Simulation summary

Crystal & Case & Method & Remark & Rise of the F (at 7.17 fs) [Å] & Rise of the F (at 15.37 fs) [Å] & Rise of the F (at 23.37 fs) [Å] & Rise of the F (at 34.65 fs) [Å] & Rise of the F (at 47.72 fs) [Å] \\
\hline
(100)-oriented molybdenum with 2.5 × 10¹⁴ fluorine atoms/cm² added to its bare surface & recoil ejection of F from the surface, PKA: outermost F with 2 F–Mo bonds to the surface, E_PKA = 5.9 eV, direction: outward normal, cell: 0.79 nm², temperature: 0 K, one trajectory & r2SCAN molecular dynamics & the fragment may still share charge with the slab where its flight was stopped & 0.54 & 1.07 & 1.51 & 2.04 & 2.58 \\